Calculations on FePd$_{3}$Cu(001) [Cmcm, #63] (7.7 Å film) with GAM (remark: doubtful: it includes the strain energy of another functional's geometry) yield an E$_{surf}$ of 1.41 J/m2.

Calculations on neutral H in an interstitial position in MnZn$_{2}$O$_{3}$ [Cc, #9] (36-atom cell) with r2SCAN (remark: doubtful) yield a total spin moment m$_{s}$ of the cell of 0.033 μB and a maximum spin magnetic moment on a single atom of 4.120 μB.

With HSE06, we obtain for MgCdSTe [R3m] a mean atomic volume of 29.0 Å3/atom.

Calculations on LiBeAs(11$\bar{2}$0) [P6$_{3}$mc, #186] (7.7 Å film) with PBEsol yield a computed band-gap energy of 0.85 eV.

Calculations on Hf substituting for Y in Y$_{6}$MoO$_{12}$ [R$\bar{3}$, #148] (1 in 12) with r2SCAN+D3(BJ) yield a total spin moment m$_{s}$ of the cell of 1 μB.

With r2SCAN, we obtain for Ag substituting for Hg in Na$_{2}$HgSnSe$_{4}$ [I$\bar{4}$, #82] (1 in 4) a substitutional energy of 0.83 eV.

With HSE06, we obtain for CrMnSb$_{2}$O$_{8}$(100) [Cmmm, #65] (9.6 Å film) (remark: not the ground state) a net magnetization of 0.47 μ_B/atom.

With PBEsol, we obtain for Mg$_{2}$YGa$_{4}$ [C2/c, #15] (remark: without LO-TO splitting) a top zone-centre optical mode of 279 cm-1.

With MACE-MPA-0 (machine-learned potential), we obtain for a neutral As vacancy defect (site 2 of 4) in In$_{6}$PAs$_{4}$Sb [P3m1, #156] (36-atom cell, from the pure elements) a formation energy of 2.00 eV.

With HSE06, we obtain for Pb$_{5}$SnS$_{5}$Se [P3m1, #156] a computed widest DOS gap near the Fermi level E$_{F}$ of 0.663 eV and a computed occupied-unoccupied gap of 0.663 eV.

With MS1, we obtain for Ba substituting for La in La$_{2}$AgF$_{8}$ [C2/m, #12] (1 in 6) (remark: doubtful: it includes the strain energy of another functional's geometry) a substitutional energy of 4.25 eV.

Calculations on HfZrSn [Pnma] with AM05 yield a DOS near E$_{F}$ (about ±0.4 eV) of 0.825 states/eV per atom.

Calculations on Hf6AlInP2 [Amm2] with r2SCAN yield a mass per unit volume of 10.47 g/cm^3, an average nearest-neighbor distance of 2.575 Å, a unit-cell edge length a of 9.616 Å, a lattice constant b of 3.577 Å, a unit-cell parameter c of 11.75 Å and a mean interatomic distance between aluminum and its 8 nearest neighbouring atoms of 2.905 Å.

Calculations on a neutral Sr vacancy defect (site 2 of 2) in Sr$_{3}$VN$_{3}$ [Cmcm, #63] (28-atom cell, from the pure elements) with HSE06 yield a formation energy of 3.38 eV.

With SevenNet-l3i5 (machine-learned potential), we obtain for a neutral Si self-interstitial in Zn$_{2}$Si$_{3}$O$_{8}$ [C2/m, #12] (26-atom cell, from the pure elements) a formation energy of 1.61 eV.

Calculations on MgCd$_{2}$Se$_{3}$ [P$\bar{3}$m1, #164] with HSEsol yield a computed band-gap energy of 0.90 eV.